Within PBE0-D3(BJ)//ωB97X-D3(BJ), the loss of I⁻ from BiI$_{3}$ on gas-phase electron attachment to leave neutral BiI$_{2}$ (remark: not checked against measurements) is found to have a thermodynamic threshold (T = 0 K) of -0.99 eV.
Within RPBE//rev-vdW-DF2, Co–ligand bond scission in Co(CH$_{3}$C(O)CHC(CH$_{2}$)O)(acac)* yielding Co(acac)* + CH$_{3}$C(O)CHC(CH$_{2}$)O* on Co(0001) (acac: acetylacetonate) (remark: this method puts whole depositions too far uphill) is found to have a ΔE of reaction with adsorbates at infinite separation of 0.26 eV.
Pt(MeCp)Me3 adsorbed on Si(111), with one H on each top Si atom (coverage 0.87 per nm², intact) was studied in RPBE-D3//r²SCAN+rVV10 (remark: not checked against measurements), where its adsorbate binding energy E$_{b}$ (more negative = stronger binding) equals -0.47 eV.
Within ωB97M(2) with measured sublimation enthalpies and rev-vdW-DF2's formation energy of the solid, the reaction Al(CH3CH(CH2)CH3)3(g) + Ti(C6H6)2(g) → TiAl(s) + 21/8 CH3C(CH2)CH3(g) + 9/2 CH3CCH(g) (remark: the same calculation in ωB97M-V missed its lab check) is found to have a heat of reaction at 298 K (ΔH) of 8.31 eV.
Within DFT (PBEsol), CaZn5 (P6/mmm) (remark: not checked against measurements) is found to have a product of bulk resistivity and electron mean free path for current along a, with constant mean free path of 12.2 ×10⁻¹⁶ Ω m², a ρλ along the c axis at constant λ of 10.9 ×10⁻¹⁶ Ω m² and a product of bulk resistivity and electron mean free path, averaged over current directions, with constant mean free path of 11.7 ×10⁻¹⁶ Ω m².
Within B2GP-PLYP-D3(BJ)//ωB97X-D3(BJ), the gas-phase dissociation MoCpF2 → MoF2 + Cp (remark: not checked against measurements; a ground state's spin is unsure) is found to have a dissociation energy at 0 K of 3.70 eV.
An O atom (bonded to 2 In and 1 Ga at 1.86 to 2.15 Å) in amorphous InGaZnO$_{4}$ cooled from the melt at 270 K/ps (undefected host, quenched structure no. 1) was studied in r2SCAN meta-GGA (remark: such values missed their lab check; a learned potential made the glass), where its ¹⁷O quadrupolar coupling constant C_Q equals 3.78 MHz and its EFG tensor asymmetry equals 0.65.
Zn in place of one Ir atom 0.6 Å below the Si-terminated IrSi(011) surface (axes b < a < c) was studied in r²SCAN+rVV10 on rescaled rev-vdW-DF2 geometries (remark: the same calculation in rev-vdW-DF2 missed its lab check on pure metals; reference state: a whole plane shifted sideways, so it may depend on the slab's size), where its segregation energy E$_{seg}$ with respect to the same type of site at a depth of 3.5 Å (negative if this site is favoured) equals -0.13 eV.